DFT results

Q: What does PBE+D3 give for neutral Sᵢ in trigonal Hg₂SSe in P3m1, No. 156 (36-atom cell, from the pure elements) (remark: doubtful: it includes the strain energy of another functional's geometry)?
A: The E_form is 0.53 eV.

Q: What does MACE-MPA-0 (machine-learned potential) give for neutral Liᵢ in zinc-blende BeSe (32-atom cell, Be-rich)?
A: The E_form is 0.22 eV.

Q: What does MACE-MPA-0 (machine-learned potential) give for neutral Va_S (site 1 of 8) in trigonal VW₂NbS₈ in P3m1, No. 156 (36-atom cell, from the pure elements) (remark: doubtful: it includes the strain energy of another functional's geometry)?
A: The E_form is 2.87 eV.

Task: estimate the SevenNet-l3i5 (machine-learned potential) result for neutral v_Sc (site 1 of 2) in monoclinic Sc₃Al₂N₅ in C2/m, No. 12 (30-atom cell, from the pure elements).
Answer: E_form 7.53 eV

Task: estimate the PET-MAD-S 1.6 (machine-learned potential) result for a neutral Cu vacancy (site 1 of 2) in Cu3TeS3Cl in Cm (under +0.5% of biaxial strain in the (11-20) plane, 32-atom cell, from the pure elements).
Answer: E_form 0.53 eV

Task: estimate the PBEsol result for neutral v_Pb (site 1 of 2) in monoclinic Pb₂ZrTiO₆ in Cm, No. 8 (30-atom cell, from the pure elements).
Answer: E_form 4.51 eV

Task: estimate the PBE result for neutral Ag_Cs (3-fold site) in trigonal Cs₅AgSe₃ in P31m, No. 157 (27-atom cell, from the pure elements).
Answer: E_form 1.60 eV

Task: estimate the revPBE+D3 result for neutral As_Ga (site 3 of 5) in trigonal Ga₅AlAs₆ in P3m1, No. 156 (36-atom cell, from the pure elements) (remark: doubtful: it includes the strain energy of another functional's geometry).
Answer: E_form 2.01 eV